First-principles data

| Formula | Symmetry | Case | Theory | Remark | Result |
|---|---|---|---|---|---|
| reaction Ru(C6H6)(tmm)(g) + 4 CH3CH(CH3)OH(g) → Ru(s) + 4 CH3C(CH3)O(g) + 5 C2H4(g) | - | tmm: trimethylenemethane | ωB97M(2) with measured sublimation enthalpies | the same calculation in ωB97M-V missed its lab check | ΔHr at 298 K 2.61 eV |
| SiH2Cl2/m-ZrO2(-111) (clean surface) | - | undissociated, 0.75 molecules/nm² | rev-vdW-DF2//r2SCAN+rVV10 | not checked against measurements; at best metastable, as a reacted form is lower in r2SCAN+rVV10 | adsorption energy (negative if bound) -1.21 eV |
| gaseous Pd(acac)2 | - | name: bis(acetylacetonato)palladium | ωB97X-D3(BJ) | - | distance from central Pd to ligand O 1.983 Å; θ_min(O–Pd–O) 86 deg; largest angle subtended at Pd by two O atoms 180 deg |
| free-standing 1T-SnS2 ML with CH in place of one S atom | - | - | r2SCAN+rVV10 | such values missed their lab check | E(+/2+) - E_VBM -0.27 eV; E_CBM - E(+/2+) 2.22 eV; ε(+2/+1) − E_vac -7.38 eV; E(−/+) - E_VBM 0.78 eV; E_CBM - E(−/+) 1.17 eV; ε(+1/-1) − E_vac -6.33 eV |
| RhBr3 + Br⁻ channel of DEA to gaseous RhBr4 | - | - | CCSD(T)//ωB97X-D3(BJ) | not checked against measurements; a ground state's spin is unsure | 0 K thermochemical limit for the reaction -1.64 eV |
| Al2O3 glass | - | one H2O molecule | transition-state theory on r2SCAN on r2SCAN+rVV10 geometries | not checked against measurements; a learned potential made the glass; may hold only below about 10^-6 Pa; for the intact gas, which may also react with the glass; may be too low, as a cell with no path isn't counted; uncertain by an order of magnitude or more; a real film may be far more permeable; in some cells the gas reacts beyond the saddle, or a lower path may be missing | log10 of the permeability in mol/(m s Pa) (dilute gas, 25 °C, median from one cell) -56.0 |
| cleavage of hydrogen from surface-bound SiH2Cl2, with SiHCl2 and H both staying adsorbed, on Mo5Si3(110) terminated by silicon | - | - | rev-vdW-DF2 | this method missed its lab check; the barrier may be too low, as DFT didn't follow the whole path; it probably has a faster way to split | reaction barrier measured from the adsorbed reactant 0.00 eV; transition-state energy referenced to the vapor-phase reactant -1.37 eV |
| orthorhombic La3Os | Pnma, no. 62 | r2SCAN-relaxed structure, c < a < b | DFT (r2SCAN) | - | areal ballistic conductance for transport normal to the (111) plane 0.222 ×10¹⁵ S/m² |
| gas-phase dissociative electron attachment e⁻ + GeMe2(NH2)2 → GeMe2(NH2)⁻ + NH2 | - | - | ωB97M-V//ωB97X-D3(BJ) | not checked against measurements | 0 K thermochemical limit for the reaction 2.48 eV |
| unsupported w-GaN(0001) film (P6_3mc, 7 cation layers) | - | clean surface | LDA on r2SCAN+rVV10 geometries | not checked against measurements; unsure, as the film's gap is nearly or fully closed in r2SCAN+rVV10 | difference in vacuum energy level, positively poled face minus negatively poled face -2.27 eV |
| tetragonal MoSi2 | I4/mmm, no. 139 | freestanding 0.23-nm-thick (110)-oriented thin film, 1 ML, T = 300 K, I ∥ [1-10] | PBEsol on rescaled r2SCAN geometries | not checked against measurements | ballistic conductance per unit width 5.29 G₀/nm; specific ballistic conductance Gb/A 1.82 ×10¹⁵ S/m²; ballistic conductance per unit area relative to bulk 14.9; conductivity relative to bulk at the same constant relaxation time 21.8; G↑/(G↑ + G↓) in the ballistic limit (↑ = majority spin) 43 % |
| gas-phase dissociation Ga(O2CH)⁺ → Ga + O2CH⁺ (rearranged) | - | - | ωB97M-V//ωB97X-D3(BJ) | not checked against measurements | dissociation energy at 0 K 2.90 eV |
| wurtzite AlN with B on 16.7% of the cation sites | - | (0001) film at +2% biaxial strain, one quasi-random Al40B8N48 cell, single domain | DFT (LDA) | not checked against measurements | elastic constant C11 385 GPa; elastic constant C12 122 GPa; elastic constant C13 122 GPa; elastic constant C33 342 GPa; elastic constant C44 132 GPa |
| In-Ga-Zn oxide (amorphous, 3:1:2 metal atomic ratio) | - | O atom (bonded to 3 In and 1 Ga; 2.95 Å from the defect) at an O vacancy holding one H (charge +1; as H on metal; the missing O was bonded to 3 In; nearest metals In at 2.0 Å, In at 2.0 Å, In at 2.2 Å, Ga at 3.5 Å and Zn at 3.7 Å) | LAK on r2SCAN geometries | such values missed their lab check; a learned potential made the glass; the sign means little, as η is near 1 | ¹⁷O quadrupolar coupling constant C_Q -1.59 MHz |
| gaseous Co(NH2)2 | - | name: diamidocobalt | ωB97M-V//ωB97X-D3(BJ) | spin-contaminated | N 2p contribution to the orbital from which the electron is removed in vertical ionisation 87 %; Co 3d contribution to the orbital from which the electron is removed in vertical ionisation 12 %; r.m.s. radius of the orbital that loses an electron on vertical ionisation 1.4 Å |
| a-Ga-Zn-O (cation ratio Ga:Zn = 1:2) | - | Zn atom (bonded to 3 O; to 4 O without the defect; 2.36 Å from the defect) at an O vacancy (charge +2; the missing O was bonded to 1 Ga and 3 Zn; nearest metals Ga at 2.1 Å, Zn at 2.2 Å, Zn at 2.4 Å, Zn at 3.1 Å and Zn at 3.1 Å) | LAK on r2SCAN geometries | such values missed their lab check; a learned potential made the glass | zinc-67 quadrupolar coupling C_Q 53.2 MHz |
| polar orthorhombic (Pca21) HfO2 with Y on 6.25% of the cation sites, Gd on 6.25% of the cation sites and compensating vacancies on 3.12% of the O sites | - | stress-free, one quasi-random Hf28Y2Gd2O62 cell | hybrid DFT (HSE06) | not checked against measurements; 4f levels left out | computed bandgap energy (counting any defect levels) 5.4 eV |
| gaseous SiH2F2 | - | name: difluorosilane | binary-encounter-Bethe (BEB) theory on Hartree-Fock orbitals with an ωB97M-V threshold | - | peak electron-impact total ionization cross section (TICS) 4.92 Å² |
| the 180° domain wall on (31-40) in wurtzite MgSe | - | an IDB* with a kink every 3½ cells, whose step moves those kinks, at +3% biaxial strain across the polar axis | r2SCAN+rVV10 | this method missed its lab check | normal expansion at the domain wall, δ⊥ 7 pm |
| layered hexagonal phase of AlN with a lanthanum cation fraction of 16.7%, constrained to stay flat | - | in-plane lattice fixed to that of wurtzite (0001) at 0% biaxial strain, one Al40La8N48 special quasirandom structure | r2SCAN+rVV10 | - | volume per cation 23.72 Å3; axial ratio c/a 1.603; average in-plane stress (positive = tensile, negative = compressive) -11.0 GPa |
| AlN | P63mc, no. 186 | ordered alloy with Ge substituting for 1 of 8 Al atoms, wurtzite-type, uncharged Al7GeN8 cell in space group P3m1, [0001] tensile loading with all other stresses relaxed to zero | DFT (r2SCAN) | run without spin, though a magnetic state lies lower at the highest stress | length of the most stretched Ge–N bond at 0% tensile strain 2.112 Å; length of the most stretched Ge–N bond at 1% tensile strain 2.151 Å; length of the most stretched Ge–N bond at 2.5% tensile strain 2.224 Å; length of the most stretched Ge–N bond at 5% tensile strain 2.377 Å; length of the most stretched Ge–N bond at 7.5% tensile strain 2.538 Å; length of the most stretched Ge–N bond at 10% tensile strain 2.692 Å |
| AlH(CH3) adsorbed on Al-terminated θ-CuAl2(001) precovered with 2.2 acac per nm² | - | 1.83 nm² cell, acac: acetylacetonate | rev-vdW-DF2 | this method missed its lab check on clean surfaces; the surface itself rearranges; the layer has a lower arrangement that the search missed; the clean surface's cell may differ in width | change in adsorption energy relative to the clean surface (positive = weaker binding) -0.27 eV |
| diamond-cubic Ge | - | Sn at a substitutional site, at the measured lattice, charge 0, atom: Ge with 3 Ge at 2.44 Å and 1 Sn at 2.58 Å, 2.6 Å from the defect | HSE06 ΔSCF on r2SCAN geometries | such values missed their lab check; one k-point can split like atoms by about 0.3 eV | Ge 2p core-level shift (CLS) referenced to the ideal bulk crystal -0.11 eV |
| cubic Ir | Fm-3m, no. 225 | interstitial B at the dislocation whose line lies at 60° to its 1/2⟨110⟩ Burgers vector, b = 1/2⟨110⟩, line direction ⟨110⟩, slip plane (111), defect spacing of 8.1 Å along the line | DFT-PBEsol | the same calculation in r2SCAN missed its lab check in other metals | defect–dislocation interaction energy, with attraction counted as positive 1.26 eV |
| a-In-Ga-O (cation ratio In:Ga = 1:1) | - | Ga atom (neighbours O at 1.84, 1.85 and 1.85 Å; H at 1.61 Å; nearest metal Ga at 3.02 Å; 1.61 Å from the defect) at an O vacancy holding two H (charge 0; as two H on metals; the missing O was bonded to 2 In and 1 Ga; nearest metals Ga at 1.9 Å, In at 2.1 Å, In at 2.2 Å, Ga at 3.6 Å and In at 3.7 Å) | r2SCAN ΔSCF | not checked against measurements; a learned potential made the glass | Ga 2p chemical shift in binding energy, referenced to the average of all Ga sites in the defect-free film 0.00 eV |
| one Al atom on free-standing monolayer 1H-MoS2 with a vacancy of one Mo and three of its S neighbours (cut from the upper face) | - | - | rev-vdW-DF2 on r2SCAN+rVV10 geometries | the same calculation in r2SCAN+rVV10 missed its lab check; the top is a crossing of two electronic states | ΔETS for atom permeation, referenced to the gas-phase atom -3.83 eV; energy of the penetration transition state referenced to the adatom on the pristine sheet -2.34 eV |
| β-Si3N4(0001) surface with 6.0 NH2 and 6.0 NH groups per nm² | - | surface N atom (bonded to H and Si, and to Hf of the adsorbate; level with the adsorbate-free surface's top heavy atom) beside the adsorbed product of the step N-H* + N-Hf(NH2)3* → (N)2Hf(NH2)2* + NH3 (earlier: HfCl4 binds at N-H and loses Cl as HCl, then NH3 replaces the grafted group's Cl with NH2, releasing HCl (three times)), areal coverage of 0.67 per square nanometer | r2SCAN on r2SCAN+rVV10 geometries | the product may have lower forms | N Bader charge (ground state) -1.75 e; Bader charge of N with the core hole (hole charge included) -1.45 e |
| addition channel of the gas-phase MoOF4 + H2 reaction leading to MoH(OH)F4 | - | - | transition-state theory with Eckart tunneling on ωB97M-V//ωB97X-D3(BJ) | not checked against measurements; may be far slower at low pressure | log10 k_HPL at 100 °C (k in cm³/molecule/s) -43.0; log10 k_HPL at 200 °C (k in cm³/molecule/s) -36.6; log10 k_HPL at 300 °C (k in cm³/molecule/s) -32.3; log10 k_HPL at 400 °C (k in cm³/molecule/s) -29.2 |
| surface-fluorinated wurtzite ZnO(10-10), θ(F) = 11.9 nm⁻² | - | reaction Zn(dmae)2* → Zn vacancy + Zn(dmae)2(g) (dmae = 2-dimethylaminoethoxide) at a top Zn atom (originally bonded to 4 F and 1 O), simulation cell with a 1.34 nm² cross-section parallel to the surface | HSE06-D3(BJ)//r2SCAN+rVV10 | not checked against measurements; the surface is metastable, as it has a lower form | E_des(etch product) 3.49 eV |
| cubic Al3Sc | Pm-3m, no. 221 | freestanding 1.89-nm-thick (111)-oriented thin film, slab of 8 atomic layers, ordered F adlayer (3.5 atoms/nm²) on the top surface | RPBE on rescaled r2SCAN geometries | - | DOS(EF) normalised by the number of atoms in the conductor 0.372 states/(eV atom) |
| the gas-phase reaction AlCpMe2 → AlMe2 + Cp | - | - | a collision-limit estimate on ωB97M-V//PBE0-D3(BJ) | not checked against measurements | common logarithm of an upper bound on the high-pressure-limit rate constant in s⁻¹ at 200 °C -18.8; common logarithm of an upper bound on the high-pressure-limit rate constant in s⁻¹ at 300 °C -12.1; common logarithm of an upper bound on the high-pressure-limit rate constant in s⁻¹ at 400 °C -7.4 |
| rutile O2Sn | - | interstitial Ti atom | r2SCAN with HSE06 band edges | a lower state may be missing; an unsure finite-size correction | zero-phonon energy for hole capture at a centre of charge +3 2.11 eV; Franck-Condon shift dFC for capture of a hole by a center of charge +3 0.91 eV; average phonon energy for hole capture in charge state +3 68 meV; lower bound on the Huang–Rhys factor S for hole capture in charge state +3 13.3; crossing-point barrier for nonradiative multiphonon hole capture by the center in charge state +3 0.40 eV; photoluminescence linewidth at 300 K for recombination of a valence-band hole with the defect in charge state +3 0.63 eV |